Calculated properties

crystal, space group, case, experiment, functional, remark, result
yttrium palladium telluride Y2PdTe, R-3m, -, -, SevenNet-0 (machine-learned potential), -, volume 28.1 Å³ per atom
Cs2PbClI4Br, I4mm, -, -, BLYP, doubtful: it includes the strain energy of another functional's geometry, energy of mixing from Cs2PbClBr5 and Cs2PbClI5 in the I4mm structure 1.403 meV/atom
α-germanium(II) telluride, -, +5.4% shear deformation between [11-20] and [1-100], "unstrained GeTe (R3m): optical gap 0.8 eV (crystalline, approximate absorption edge, probably Burstein-shifted above the true gap)", DFT (LDA), -, calculated band gap 0.00 eV
Ca-Cd compound Ca3Cd2, P-3m1, -, -, DFT-PBEsol, -, elastic constant C44 15.65 GPa; Poisson's ratio (Hill average) 0.280; longitudinal speed of sound in a polycrystal 3.603 km/s; transverse speed of sound in a polycrystal 1.991 km/s; elastic Debye temperature 209.3 K